First-principles data

compound & system & theory & remark & EA [eV] \\
\hline
BiSbTe$_{3}$ & 2D form & DFT (LDA) & - & 4.60 \\
GaSe (gallium selenide) & 2D form & r2SCAN+D4 & - & 3.62 \\
WSeTe & 2D form, two layers, turned 180°, Te over W & PBE+D3(BJ) & doubtful & 4.43 \\
SnS$_{2}$ (tin disulfide) & 2D form, two layers, parallel, S over Sn & DFT-HSE06 & - & 5.15 \\
CdCl$_{2}$ (cadmium chloride) & 2D form & r2SCAN+rVV10 & - & 3.76 \\
Sb$_{2}$SeTe$_{2}$ & 2D form & PBE+D3 & doubtful & 3.79 \\
WS2 & sheet, two layers, turned 180°, S over W & DFT (LDA) & - & 4.16 \\
Ga2SeS & sheet, two layers, parallel, S over Ga & PBEsol+D3 & doubtful & 3.62 \\
Bi$_{2}$SeTe$_{2}$ & 2D form & HSEsol & doubtful & 4.86 \\
PtSSe & sheet, two layers, turned 180°, Se over S & DFT (LDA) & doubtful & 5.49 \\
MoTe$_{2}$ (molybdenum ditelluride) & 2D form, two layers, parallel, Te over Te & rev-vdW-DF2 & - & 4.01 \\
Sb2Se2Te & sheet, two layers, turned 180°, Se over Te & PBE+D3(BJ) & - & 4.57 \\
BP (boron phosphide) & 2D form & revTPSS & - & 4.14 \\
WSSe & sheet, two layers, parallel, S over a hollow & DFT-PBE & doubtful & 3.18 \\